Simulation summary

- entrance-channel complex of the gas-phase TaH2(CH3O)3 + AlH3 → TaH3(CH3O)2 + AlH2(CH3O) exchange reaction, spin-zero state: ωB97X-D3(BJ) length of the Ta–O bond that is cleaved in the reaction 1.90 Å, Mayer bond order of the Ta–O bond broken in the reaction 1.12, length of the Al–H bond that is cleaved in the reaction 1.70 Å, Mayer bond order of the Al–H bond broken in the reaction 0.49, d(Ta–H) for the bond formed by the reaction 1.95 Å, Mayer bond order of the Ta–H bond formed in the reaction 0.44
- third intermediate along the aqueous HF2⁻ etching pathway of Ta2O5, modeled as Ta-O bond cleavage in the TaO(OH)2-OTaO(OH)2 cluster, 4 further explicit waters, etchant at 1 mol/L, a path on which the metal first binds the new group; at this point: with the bond whole and a new group other than water on the metal: B3LYP-D4/C-PCM interatomic distance r(Ta-O) for the bond to the departing group 2.099 Å
- gas-phase protolysis Ta((CH3)3CN)(N(CH3)2)3 + CH3OH → Ta((CH3)3CN)(N(CH3)2)2(CH3O) + HN(CH3)2: ωB97X-D3(BJ) distance between the newly bonded Ta and O atoms in the first product 1.92 Å, Mayer's bond order for the new tantalum-oxygen bond in the first-listed product 1.03, q_Hirshfeld(Ta) in product 1 0.70 e, new H–N bond length in the second product 1.01 Å, Mayer bond order between the newly bonded H and N atoms in the second product 0.98
- first intermediate in the cleavage of the Ta–O bond of the Ta2O5 cluster model TaO(OH)2-OTaO(OH)2 by H3PO4 in aqueous solution, no further explicit waters, etchant at 1 mol/L, a path on which the metal first binds the new group; at this point: with the bond whole and a new group other than water on the metal: B3LYP-D4/C-PCM interatomic distance r(Ta-O) for the bond to the departing group 1.955 Å